{"compound": "(100) Au3Ag2In surface", "space_group": "Pmmn", "system": "9.6 Å thin film", "method": "r2SCAN+SOC", "E_vac − E_F [eV]": 4.8}
{"compound": "(11-20) Sc2N surface", "space_group": "R-3m", "system": "4.8 Å thin film", "method": "HSE06", "E_vac − E_F [eV]": 3.1}
{"compound": "PdSe", "system": "(11-20) film, about 11 Å thick", "method": "rev-vdW-DF2", "E_vac − E_F [eV]": 5.4}
{"compound": "(001) ScGe2 surface", "space_group": "Cmcm", "system": "9.4 Å thin film", "method": "r2SCAN", "E_vac − E_F [eV]": 4.1}
{"compound": "(110) WIr2Ga surface", "space_group": "P4/mmm", "system": "8.0 Å thin film", "method": "r2SCAN", "E_vac − E_F [eV]": 4.8}
{"compound": "(110) LaIr2Al3 surface", "space_group": "Cmcm", "system": "6.2 Å thin film", "method": "N12", "E_vac − E_F [eV]": 3.1}
{"compound": "(101) Sc2NbSi2 surface", "space_group": "P4/mbm", "system": "13.0 Å thin film", "method": "r2SCAN", "E_vac − E_F [eV]": 3.6}
{"compound": "(11-20) CoPt2Ni4 surface", "space_group": "R3m", "system": "5.2 Å thin film", "method": "r2SCAN+rVV10", "E_vac − E_F [eV]": 4.7}
{"compound": "(110) RhBi4 surface", "space_group": "P4/nbm", "system": "13.3 Å thin film", "method": "PBEsol", "E_vac − E_F [eV]": 4.0}
{"compound": "(100) V5Ir surface", "space_group": "Cmmm", "system": "8.5 Å thin film", "method": "SG4", "E_vac − E_F [eV]": 4.8}
{"compound": "(101) Mn3B2 surface", "space_group": "P4/mbm", "system": "7.7 Å thin film", "method": "HSE06", "remark": "doubtful", "E_vac − E_F [eV]": 4.1}
{"compound": "MnNi5", "system": "(10-10) film, about 7 Å thick ({11-20} on the underlying hexagonal axes)", "method": "HSE06", "E_vac − E_F [eV]": 4.0}